Calculated properties

HSE06 predicts that ordered ZrAgAl0.5Ga0.5 (P-6m2) has a density of states within about 0.4 eV of the Fermi level of 0.488 states/eV per atom. WC gives Cs2CoCl5F (I4mm) a density of states within about 0.4 eV of the Fermi level of 0.693 states/eV per atom, a spin polarisation near the Fermi level of -62.63 % and a largest spin moment on one atom of 0.819 μB. PBEsol gives Pt4 Ru2 Sc3 Zr3 (I4/mmm) a density of states within about 0.4 eV of the Fermi level of 0.636 states/eV per atom and a highest zone-centre vibration of the computed cell of 268.5 cm⁻¹. r2SCAN+SOC predicts that ordered Cd0.5Hg0.5Se (P4/mmm) has a density of states within about 0.4 eV of the Fermi level of 0.270 states/eV per atom.